Computed values

| formula | space group | theory | E_form [eV atom⁻¹] | measured |
|---|---|---|---|---|
| Hg2SnCl6 | C2/m, monoclinic | r²SCAN | -0.89 | - |
| RbHTeO3 | Pc, monoclinic | r²SCAN | -1.31 | - |
| TaNbC2 | P6_3/mmc, hexagonal | r²SCAN | -0.69 | - |
| CaYN2H | R3m, rhombohedral | r²SCAN+rVV10 | -1.32 | - |
| KAsF6 | R-3, rhombohedral | r²SCAN | -2.65 | - |
| ScMoC2 | P6_3/m, hexagonal | r²SCAN | -0.47 | - |
| Tl2ZnF4 | I4/mmm, tetragonal | r²SCAN | -2.22 | - |
| PbSnO3 | R-3, rhombohedral | r²SCAN | -1.62 | - |
| Lu4Nb3VO16 | C2, monoclinic | r²SCAN+rVV10 | -3.43 | - |
| CaZrPt | F-43m, cubic | r²SCAN | -0.49 | - |
| CaTh3As4 | P4/mmm | r²SCAN | -1.59 | - |
| Zn(OH)2 | P-3m1 | r²SCAN+rVV10 | -1.29 | Zn(OH)2 (I, P212121): formation enthalpy = -1.331 eV/atom (298 K, stable form) |
| RbF2 | I4/mmm, tetragonal | r²SCAN | -2.00 | - |
| NaLi2As | I-4m2, tetragonal | r²SCAN | -0.68 | - |
| Tc3CoSi2 | P4/mmm, tetragonal | PBE | -0.30 | - |
| ZrTi2H3 | R-3m | r²SCAN | -0.43 | - |
| Yb2SnGe2 | P4/mbm | r²SCAN | -0.70 | - |
| Lu6UO12 | R-3, rhombohedral | r²SCAN | -3.80 | - |
| KAcO2 | R-3m, rhombohedral | r²SCAN | -2.77 | - |
| NaAu4Al4 | I422, tetragonal | r²SCAN | -0.48 | - |
| Y14Al19B6 | P-3m1, trigonal | r²SCAN | -0.53 | - |
| Tl5SbO5 | Cmc2_1, orthorhombic | r²SCAN | -1.04 | - |
| NOF | Pmn2_1, orthorhombic | rev-vdW-DF2 | -0.53 | - |
| Cs4Te2Cl3 | I4/mmm, tetragonal | r²SCAN+rVV10 | -1.78 | - |
| RbKTe2 | P6_3/mmc, hexagonal | r²SCAN+rVV10 | -1.00 | - |
| Ruddlesden–Popper Cs2SnI4 | - | r²SCAN+rVV10 | -1.25 | - |
| K3NbWO7 | P21/m | r²SCAN+rVV10 | -2.52 | - |
| (H3O)PbI3 | Ama2, orthorhombic | r²SCAN | -0.70 | - |
| Mo2PH | P63/mmc | r²SCAN | -0.39 | - |
| InCl3 | C2/m, monoclinic | rev-vdW-DF2 | -1.26 | formation enthalpy = -128.4 kcal/mol (298 K) |
| ArTiH2Se4 | Pmn2_1, orthorhombic | r²SCAN+D4 | -0.46 | - |
| Tl3BiTe3 | R3c | r²SCAN+rVV10 | -0.33 | - |